First-principles data

| compound | space group | theory | cell volume per atom [A^3/atom] |
|---|---|---|---|
| Cs4OCl2 | C2/m | r²SCAN+rVV10 | 34.6 |
| AcGaH | Cmcm | DFT-r2SCAN | 21.6 |
| SrHgPb | P6₃/mmc | DFT-r2SCAN | 32.1 |
| Ba₂TiPoO₆ | R3̄ | DFT-r2SCAN | 14.8 |